{"compound": "Al3Pt2", "space_group": "P-3m1", "system": "freestanding 1.06-nm-thick (01-12)-oriented thin film, 15 atomic layers", "method": "r²SCAN", "remark": "not checked against measurements", "excess energy over the bulk crystal (0 K) [eV/atom]": 0.315, "excess energy per nominal surface area (0 K) [J/m²]": 1.68}